* Ge1 La2 Rh3 (space group R-3m): optB88-vdW mean density of states in a window of roughly ±0.2 eV centred on EF 0.517 states/eV per atom
* Ba1 Cd1 In3 (space group I4mm): PBEsol mean density of states in a window of roughly ±0.2 eV centred on EF 0.384 states/eV per atom, G_VRH 18.78 GPa, isotropic Young's modulus in the Voigt–Reuss–Hill (VRH) scheme 49.00 GPa, second-order elastic constant C11 58.42 GPa, second-order elastic constant C12 23.83 GPa, second-order elastic constant C13 38.27 GPa
* Mo1 Ta2 W2 (space group I4mm): r2SCAN+rVV10 mean density of states in a window of roughly ±0.2 eV centred on EF 0.488 states/eV per atom
* Hf1 Sb1 Sr1 (space group I4/mmm): LDA mean density of states in a window of roughly ±0.2 eV centred on EF 0.959 states/eV per atom
* Ba1 Pd1 Sn3 (space group I4mm): HSE06 mean density of states in a window of roughly ±0.2 eV centred on EF 0.295 states/eV per atom
* Mo2 O3 (space group R-3c): HSE06 mean density of states in a window of roughly ±0.2 eV centred on EF 0.105 states/eV per atom
* Au1 In3 Sb4 (space group I-42m), keeping the In3GaSb4 lattice: PBEsol mean density of states in a window of roughly ±0.2 eV centred on EF 0.576 states/eV per atom
* Pb1 Si1 Sn1 Sr2 (space group Pm): SCAN+rVV10 mean density of states in a window of roughly ±0.2 eV centred on EF 0.373 states/eV per atom